Computed values

formula, symmetry, case, theory, remark, result
C12H4P2Se2, P-1, at 4 GPa, HSE06+D3, -, a 3.657 Å; unit cell dimension b 8.002 Å; unit cell dimension c 16.69 Å; calculated density 2.546 g cm⁻³; average nearest-neighbor distance 1.323 Å; shortest C nearest-neighbour distance 1.076 Å
body-centered cubic niobium, -, [110]–[001] shear strain: +1.8%, r2SCAN, "doubtful: the k-mesh, or the interpolation on it, may be too coarse", strain energy 0.203 meV/atom; shear stress component 0.292 GPa
HgZrF6, P-31c, -, r2SCAN, -, effective mass of electrons 0.85 m_0
TiSOCl6, No. 2, at 1 GPa, r2SCAN+D3(BJ), -, hole effective mass (harmonic mean over directions) 2.336 m_0
MnPd, No. 123, biaxially strained by +3% in the (001) plane, SevenNet-0 (machine-learned potential), not the ground state; doubtful: it relaxed to a cell whose proportions differ from the given one's by over 8%, strain energy -0.034 meV/atom; average in-plane stress (tensile positive) 0.035 GPa
NaIn2Br3, Immm, -, PBEsol, -, formation enthalpy -1.00 eV atom⁻¹
Zr2Pd2InP, No. 122, biaxially strained by +0.75% in the (100) plane, PBEsol, -, median ħω of optical transitions 2.406 eV; strain energy 1.218 meV/atom; average in-plane stress (tensile positive) 1.361 GPa
Ca5Pb4Al, P4/mmm, -, PET-OMAD-S (machine-learned potential), -, modulus of rigidity (Hill average) 12.65 GPa; VRH-averaged elastic modulus E 33.77 GPa; elastic constant C11 42.53 GPa; elastic constant C12 25.51 GPa; elastic constant C13 32.44 GPa; elastic constant C33 43.17 GPa
Mo3Pd, No. 223, -, HSE06, -, V/N 15.1 Å³ per atom
Ba2InMnO5, No. 46, -, PBE+U, -, a 18.12 Å; unit cell dimension b 5.671 Å; unit cell dimension c 5.628 Å
MgTaPdAu, No. 99, -, PBEsol, -, N(E) within ~0.2 eV of EF 0.616 states/eV per atom; average electron speed at the Fermi level 5.261 10⁵ m/s
Ba2HfSTe2Se, No. 71, "+1.6% equibiaxial strain in (010), other strain components zero", HSE06, -, calculated minimum direct energy gap 0.911 eV; strain energy 5.802 meV/atom; average in-plane stress (tensile positive) 1.655 GPa
RbCdInI4Br2, C2, -, HSE06, -, calculated minimum direct energy gap 3.055 eV
Ag3AuIn8, No. 98, -, HSE06, doubtful: it includes the strain energy of another functional's geometry, energy per atom referenced to the P422 atomic arrangement 0.106 meV/atom
Ag3Cd2SbO6, No. 12, -, HSE06, -, effective mass of electrons 0.33 m_0
Ti2Pt2InSb, I-42d, +2.4% biaxial strain in the (001) plane, HSE06, -, a 6.306 Å; unit cell dimension c 12.07 Å; calculated density 9.996 g cm⁻³; average nearest-neighbor distance 2.683 Å; shortest Ti nearest-neighbour distance 2.690 Å; longest Ti–neighbour distance in the first coordination sphere 3.154 Å